Zr4Al [I4/m] was studied in DFT (LDA), where its calculated band gap equals 0.00 eV.
Cu6BiAsS8 [F-43m] was studied in optPBE-vdW, where its average DOS within approximately ±0.4 eV of the Fermi level equals 0.603 states/eV per atom and its energy relative to the composition-weighted average of Cu3AsS4 and Cu3BiS4 in their P-43m forms equals 11.11 meV per atom.